r2SCAN predicts that a neutral Mo vacancy (V_Mo) (site 1 of 2) in Mo2Ir5Pt (space group Amm2) (32-atom cell, from the pure elements) has a defect formation enthalpy ΔH_f of 1.88 eV.

PBEsol gives CaYNi2As2 (space group P-3m1) a DOS within ~0.4 eV of E_F of 0.590 states/eV per atom, an arithmetic mean of the Voigt and Reuss shear moduli of 50.50 GPa, a Hill Young's modulus E_H of 129.0 GPa, an elastic stiffness c11 of 207.2 GPa, an elastic stiffness c12 of 96.69 GPa and an elastic stiffness c13 of 50.58 GPa.

rVV10 gives TaAt4 (space group C2/m) a formation enthalpy of -0.38 eV atom⁻¹.

HSE06 predicts that Sc8GeAs5 (space group I-4) has a DOS within ~0.4 eV of E_F of 0.761 states/eV per atom.